DFT results

amorphous SiO2/largely crystalline HfO2 with an oxide layer of 75% Tl and 25% Al
functional: r²SCAN with HSE06's opening
remark: a learned potential made the glass
theoretical electronic band gap of the slab model: 3.914 eV

Pt(111) on LaPO4(001) (monazite structure)
functional: r²SCAN+rVV10
remark: this method failed a lab check: a work of adhesion's change between two substrates
interface separation energy: 0.84 J m⁻²
effective work of adhesion min(W_sep, 2γ_metal): 0.84 J m⁻²
θc: 127 degrees